HSE06 hybrid DFT gives trigonal Zr6CO2 (P-31m, No. 162) an elastic tensor component C33 of 299.1 GPa, an elastic tensor component C44 of 48.78 GPa, a Poisson's ratio (Voigt–Reuss–Hill average) of 0.324, a polycrystalline P-wave velocity of 6.214 km/s, a speed of sound (shear waves, polycrystal) of 3.168 km/s and a Debye temperature from elastic constants of 418.8 K.

DFT (PBEsol) predicts that hexagonal TaW3N4 (P-6m2, No. 187) has an elastic tensor component C33 of 753.3 GPa, an elastic tensor component C44 of 142.4 GPa, a Poisson's ratio (Voigt–Reuss–Hill average) of 0.294, a polycrystalline P-wave velocity of 6.330 km/s, a speed of sound (shear waves, polycrystal) of 3.418 km/s and a Debye temperature from elastic constants of 523.7 K.